Calculated properties

InAl₂GaAs₂Bi₂ [Cm], at the lattice parameters of InAl₂GaAs₂Sb₂ / B3LYP / computed minimum direct energy gap 0.710 eV / optical transition energy (median) 4.133 eV
TlPbGeO3F [P-6m2], at 15 GPa / GGA-PBEsol / computed minimum direct energy gap 2.278 eV
Ge₄Sn₂SeTe₅ [P3m1] / r2SCANh / computed minimum direct energy gap 0.651 eV
stannite Cu₂HgSiTe₄, at a pressure of 2 GPa / HSE / computed minimum direct energy gap 0.964 eV
LaVS₄ [I4₁/a] / PBEsol0 / computed minimum direct energy gap 2.292 eV
α-WCl₆, strained +2.25% in shear between [11̄00] and [112̄0] / N12-SX / computed minimum direct energy gap 2.956 eV
PbZnTe₂ [I4̄2d] / r2SCAN+rVV10 / computed minimum direct energy gap 1.368 eV
CdZnS2 [Pna21] / HSE / computed minimum direct energy gap 2.679 eV
CsTlF₂ [Amm2], at the lattice parameters of RbTlF₂ / DD-r2SCANH / computed minimum direct energy gap 5.546 eV
In₃GaTe₄, two-dimensional (2D) nanosheet, uniaxial strain of +0.75% parallel to the shortest primitive vector / HSE06@PBE / computed minimum direct energy gap 1.923 eV
HgPbSSe [P2/m] / HSE / computed minimum direct energy gap 2.159 eV
SbPbF₇ [P1̄] / HSE / computed minimum direct energy gap 5.588 eV / hole eff. mass (directional harmonic avg.) 2.932 m_e
Ca₂WSeO₈ [P2/c], +2.25% [100] uniaxial strain / HSE / computed minimum direct energy gap 5.803 eV / strain energy per atom 1.789 meV per atom / uniaxial stress (tension positive) 2.223 GPa
C₄H₁₁NO₂Te [Pmn2₁] / rev-vdW-DF2 / computed minimum direct energy gap 2.616 eV
ZnCdGe₂P₂As₂ [C2], strained +1.5% in shear between [010] and [100] / HSE / computed minimum direct energy gap 1.276 eV / hole eff. mass (directional harmonic avg.) 0.182 m_e / strain energy per atom 0.868 meV per atom / shear stress 0.821 GPa
ScGe2BiTe5 [P3m1] / TASK / computed minimum direct energy gap 0.761 eV
C2H12In2N2 [P21/c] / rVV10 / computed minimum direct energy gap 3.863 eV
Ga₂IBr [C2/m], biaxially strained by -1.6% in the (001) plane / HSE06+D3 / computed minimum direct energy gap 1.492 eV / strain energy per atom 3.429 meV per atom / direction-averaged in-plane stress σ_ip (positive for tension) -0.941 GPa
C₁₀H₈N₂S₂ [P2₁/c], at a pressure of 4 GPa / HISS / computed minimum direct energy gap 3.711 eV / hole eff. mass (directional harmonic avg.) 1.111 m_e
Cd₂Zn₃Te₂O₃ [P1], at the lattice parameters of Mg₂Zn₃Te₂O₃ / HSE / computed minimum direct energy gap 1.019 eV
C₁₇Fe₅PdO₁₆ [P1̄] / HSE06+D3 / computed minimum direct energy gap 2.492 eV
CsInBiH [P3m1], +2% biaxial strain parallel to (0001), zero out-of-plane strain / GGA-PBEsol (remark: doubtful: the gap is so narrow that the bands may be crossed or inverted) / computed minimum direct energy gap 0.037 eV
GeH₃Cl [Cmc2₁], at a pressure of 1 GPa / HSE06+D3 / computed minimum direct energy gap 6.180 eV
CuAgSbO₃ [Pc], at a pressure of 2.5 GPa / SG4 / computed minimum direct energy gap 1.255 eV